Computed values

Compound & Symmetry & System & Method & Remark & Result \\
\hline
polar orthorhombic hafnia & Pca2$_{1}$ & Lu$_{Hf}$, charge +1, spin 1, about C1 symmetry, nucleus: Lu with 7 O at 2.13 to 2.39 Å, part of the defect, 2.35 Å from the atom with the most spin & HSE & a lower, rearranged state exists; the electron may be partly the host's own; the isotropic part lacks core polarization & isotropic ¹⁷⁵Lu hyperfine coupling a -6.62 MHz; axial ¹⁷⁵Lu hyperfine coupling b (A∥ = a + 2b) 3.76 MHz \\
a-SiO$_{2}$ (4.1 OH/nm²) & - & N atom (in C6H18N3Sn; bonded to 2 C and Sn; one of 3 alike) of the adsorbed product of the step O-H* + Sn(NMe2)4 → O-Sn(NMe2)3* + HNMe2, coverage 0.69 per nm² & PBEsol ΔSCF on r²SCAN+rVV10 geometries & its lab check passed, but had no case like this; one small patch, and a learned potential made the glass; the surface is metastable, as it has a lower form; the product may have lower forms & core-level N 1s binding energy (from the vacuum level of the adsorbate-free surface, calibrated to one measured line) 404.12 eV \\
α-Al2O3 & R-3c & Mg on Al's site next to a vacancy of O, net spin 1 μB at charge 0 and 0 μB at charge -1 & HSE06 + one-dimensional multiphonon theory & such values missed their lab check badly, and real capture can be far faster & direct multiphonon capture cross-section at 300 K (electron capture at charge 0) 1.2e-18 cm²; direct multiphonon capture cross-section at 150 K (electron capture at charge 0) 7.5e-19 cm²; direct multiphonon capture cross-section at 450 K (electron capture at charge 0) 3.5e-18 cm²; direct multiphonon capture coefficient at 300 K (electron capture at charge 0) 2.3e-11 cm³/s; activation energy of the capture cross-section near 300 K (electron capture at charge 0) 0.05 eV \\